At the r²SCAN level, Sc6CuSb2 (space group P-62m) shows a unscreened plasma energy of free electrons of 2.17 eV, a least unscreened plasma energy over polarisations of 1.50 eV, a lowest plasmon of 14.62 eV, a sunlight absorbed by an opaque piece of 53 %, a daylight through a 10 nm film of 39 % and a width of hyperbolic range of 0.00 eV. At the r²SCAN with spin–orbit coupling level, AgCs2F7Zn2 (space group I4/mmm, #139) shows a valence spin splitting of 0.00 meV, a valence spin splitting coefficient α of 0.00 eV Å, a conduction spin splitting of 0.00 meV and a conduction spin splitting coefficient α of 0.00 eV Å. At the r²SCAN level, Al4H11Th8 (space group P-42m, #111) shows a mean Bader charge (Th) of 1.49 e, a mean Bader charge (Al) of -1.09 e and a mean Bader charge (H) of -0.69 e. According to r²SCAN, Ga4Sc2Zr (space group I4/mmm, #139) has an interband ε2 (3 eV) of 15 and an interband ε2 (5 eV) of 12.